DFT results

1. OH-terminated α-cristobalite SiO$_{2}$(101), 4.9 single SiOH/nm², reaction O-Co(iPr-amd)* + H2O → O-Co(OH)* + HiPr-amd (co-reactant's ligand exchange; following O-H* + Co(iPr-amd)2 → O-Co(iPr-amd)* + HiPr-amd; the grafted Co is bonded to one O and one OH of the surface; iPr-amd = N,N'-diisopropylacetamidinato), periodic surface cell, 1.63 nm²: r2SCAN+rVV10 (remark: the reference surface isn't in its lowest form; the reference surface relaxed to a lower form) H-N distance at the transition state (a bond that the reaction forms) 1.44 Å, Co-O distance at the transition state (a bond that the reaction forms) 2.00 Å, O-H distance at the transition state (a bond that the reaction breaks) 1.11 Å, Co-N distance at the transition state (a bond that the reaction breaks, shorter of two) 1.97 Å, Co-N distance at the transition state (a bond that the reaction breaks, longer of two) 2.68 Å, lower bound on the transition state's imaginary frequency 128 cm-1